Calculated properties

Crystal, Method, r(Al···F) of the scissile bond in the transition structure [Å], "Absolute value of the transition-state imaginary frequency, frozen slab [cm⁻¹]", q_Bader(ads) at the TS [e], Zero-point vibrational energy correction to the forward reaction barrier [eV]
"loss of one F atom from adsorbed Al(C2H5)F to the Al/Ru-terminated RuAl(110) surface, leaving Al(C2H5)* and F*", rev-vdW-DF2, 2.81, 55, 0.24, -0.01